Computed values

At the r2SCAN level, tetragonal Zr₂Pt₂GaSb (space group I4̄2d) (+2.4% uniaxial strain along [110]) (remark: doubtful) shows a mean clamped-ion dielectric constant of 16.35 and a polarization-averaged long-wavelength refractive index of 4.044.